DFT results

1. potassium cerium zirconium selenide K3Ce2ZrSe6 (space group C2/m): r²SCAN+rVV10 shifted to the HSE06 gap calculated blueshift of the absorption onset from the bandgap 0.09 eV, direct absorption onset at α = 10 μm⁻¹ 1.28 eV, absorption coefficient at 589 nm from direct transitions 4.1 per μm, ideal solar cell efficiency for a 0.5 μm thick absorber with direct absorption only 16.7 %
2. lithium molybdate(IV) (Li2MoO3) (space group C2/m): r²SCAN+U shifted to the HSE06 gap static index of refraction (electronic only) 2.21, clamped-ion dielectric permittivity ε(∞) 4.90, real refractive index (589 nm) 2.35, Δn (long-wavelength limit) 0.222, birefringence value (Δn) at λ = 589 nm 0.306, direct absorption onset at α = 1 μm⁻¹ 1.97 eV